Computed values

YAlO2S (P4mm); HSE; length of lattice vector a 3.643 Å; c-axis length 5.467 Å; density 4.117 g/cm^3; average nearest-neighbour interatomic distance 2.047 Å; average distance between Al and its 4 nearest neighbours 1.895 Å
antimonselite (Sb2Se3), (010) biaxial strain, ε = -1%; HSE06+D3; length of lattice vector a 11.94 Å; cell parameter along the b axis 3.978 Å; c-axis length 11.44 Å; density 5.875 g/cm^3; average nearest-neighbour interatomic distance 2.627 Å; shortest Se–neighbor distance in the first coordination shell 2.583 Å; vs expt.: Sb2Se3 (Pnma): a = 11.68 Å (300 K, on the paper's own axes); unstrained Sb2Se3 (orthorhombic, Pnma): density 5.84 g/cm³
niobium molybdenum nitride NbMoN (P4/nmm, #129), (001) biaxial strain, ε = +2%; r²SCAN; length of lattice vector a 3.153 Å; c-axis length 7.710 Å; density 8.792 g/cm^3; average nearest-neighbour interatomic distance 2.170 Å; shortest N–neighbor distance in the first coordination shell 2.132 Å; maximum first-shell N–neighbour separation r_max 2.252 Å; vs expt.: unstrained NbMoN (P4/nmm): a = 3.095, c = 7.799 Å
RaAsH (R3m, #160); r²SCAN; length of lattice vector a 5.188 Å; c-axis length 11.14 Å; density 5.794 g/cm^3; average nearest-neighbour interatomic distance 2.030 Å; mean shortest distance from As to any other atom 1.541 Å
Ga4P3As (P3m1, #156), (11-20) biaxial strain, ε = +1%; r²SCAN; length of lattice vector a 3.904 Å; c-axis length 12.93 Å; density 4.380 g/cm^3; average nearest-neighbour interatomic distance 2.385 Å; shortest P–neighbor distance in the first coordination shell 2.378 Å; maximum first-shell P–neighbour separation r_max 2.391 Å
PdSbAs (Pmn2_1, #31); r²SCAN; length of lattice vector a 3.951 Å; cell parameter along the b axis 5.121 Å; c-axis length 6.323 Å; density 7.868 g/cm^3; average nearest-neighbour interatomic distance 2.556 Å; shortest Pd–neighbor distance in the first coordination shell 2.513 Å
tin germanide SnGe (P-6m2, #187), uniaxial strain ε = +1.5% along [0001]; r²SCAN; length of lattice vector a 4.307 Å; c-axis length 7.246 Å; density 5.459 g/cm^3; average nearest-neighbour interatomic distance 2.578 Å; shortest Ge–neighbor distance in the first coordination shell 2.500 Å; maximum first-shell Ge–neighbour separation r_max 2.656 Å
lanthanum bismuth oxide LaBiO3 (R-3, #148), under 2 GPa pressure; r²SCAN; length of lattice vector a 6.294 Å; density 7.889 g/cm^3; average nearest-neighbour interatomic distance 2.230 Å; average La-site bond length (6 nearest neighbors) 2.431 Å
BaO (P63mc); r²SCAN; length of lattice vector a 4.469 Å; c-axis length 11.29 Å; density 5.217 g/cm^3; average nearest-neighbour interatomic distance 2.562 Å; minimum nearest-neighbour distance for Ba 2.537 Å; vs expt.: BaO (rock salt, Fm-3m): density 5.992 g/cm³ (298 K, X-ray density)
magnesium lanthanum iron oxide MgLa2FeO6 (R-3, #148); GGA-PBEsol; length of lattice vector a 5.464 Å; c-axis length 13.09 Å; density 6.680 g/cm^3; average nearest-neighbour interatomic distance 1.994 Å
Sr2AuO2Br (R-3m, #166); r²SCAN; length of lattice vector a 4.072 Å; c-axis length 29.07 Å; density 5.778 g/cm^3; average nearest-neighbour interatomic distance 2.355 Å
Ti-Ta-Nb-Ru compound TiTaNbRu3 (P3m1, #156); r²SCAN; length of lattice vector a 4.423 Å; c-axis length 5.423 Å; density 11.29 g/cm^3; average nearest-neighbour interatomic distance 2.677 Å